{"compound": "AlPtNi12Cu2 intermetallic", "space_group": "I4/mmm", "method": "GGA-PBEsol", "net magnetic moment μ [μ_B/atom]": 0.3}
{"compound": "cobalt indium oxide Co4InO8", "space_group": "F-43m", "system": "(001)-oriented surface, 12.2 Å thick film", "method": "r²SCAN", "remark": "doubtful: the run may have ended in a false, metastable or unconverged electronic or spin state", "net magnetic moment μ [μ_B/atom]": 0.0}
{"compound": "IrNi2Pd3 intermetallic", "space_group": "Amm2", "method": "MS-PBEl", "net magnetic moment μ [μ_B/atom]": 0.5}
{"compound": "TiMn2S6", "space_group": "C2/m", "system": "sheet, 1 layer", "method": "TM", "net magnetic moment μ [μ_B/atom]": 0.7}
{"compound": "FeCoNi2 intermetallic", "space_group": "P-3m1", "system": "(11-20)-oriented surface, 4.9 Å thick film", "method": "r²SCAN", "net magnetic moment μ [μ_B/atom]": 1.6}
{"compound": "Co3Ag2Al", "space_group": "C2/m", "system": "(100) surface, 8.1 Å film", "method": "GGA-PBEsol", "net magnetic moment μ [μ_B/atom]": 0.8}
{"compound": "Pt3Ni4 intermetallic", "space_group": "R3m", "system": "(11-20)-oriented surface, 6.6 Å thick film", "method": "WC", "net magnetic moment μ [μ_B/atom]": 0.6}
{"compound": "cattierite (cobalt disulfide)", "method": "r²SCAN", "net magnetic moment μ [μ_B/atom]": 0.3, "measured": "saturation moment per atom 0.28 μB (bulk, printed per Co atom)"}
{"compound": "cobalt chromium selenide CoCr2Se4", "space_group": "C2/m", "system": "(110)-oriented surface, 6.8 Å thick film", "method": "HISS", "net magnetic moment μ [μ_B/atom]": 1.0}
{"compound": "Cu4CoSnSiS7", "space_group": "P1", "method": "r2SCAN+rVV10", "remark": "not the ground state", "net magnetic moment μ [μ_B/atom]": 0.2}
{"compound": "mu-Nb7Fe6", "system": "(10-11)-oriented surface, 8.4 Å thick film", "method": "GGA-PBEsol", "net magnetic moment μ [μ_B/atom]": 0.6}
{"compound": "gadolinium copper germanide GdCuGe", "space_group": "P63/mmc", "system": "(11-20)-oriented surface, 8.4 Å thick film", "method": "SOGGA", "net magnetic moment μ [μ_B/atom]": 2.4}
{"compound": "Ru4FeAl5 intermetallic", "space_group": "P4/mmm", "system": "(110)-oriented surface, 6.3 Å thick film", "method": "GGA-PBEsol", "net magnetic moment μ [μ_B/atom]": 0.2}
{"compound": "Ta2WMn intermetallic", "space_group": "P4/mmm", "system": "(110)-oriented surface, 6.6 Å thick film", "method": "r²SCAN", "net magnetic moment μ [μ_B/atom]": 0.6}
{"compound": "scandium iron silicide ScFe4Si2", "space_group": "P42/mnm", "system": "(001)-oriented surface, 7.4 Å thick film", "method": "GGA-PBEsol", "net magnetic moment μ [μ_B/atom]": 0.8}
{"compound": "Ti6CoCu5", "space_group": "C2/m", "system": "(001) surface, 12.6 Å film", "method": "GGA-PBEsol", "net magnetic moment μ [μ_B/atom]": 0.2}